First-principles data

crystal  symmetry  method  net spin moment [μB per atom]
CuRu3O8  Cmmm  r²SCAN+U  0.1
Ta2Cu2Se5  Cmcm  r²SCAN+rVV10  0.0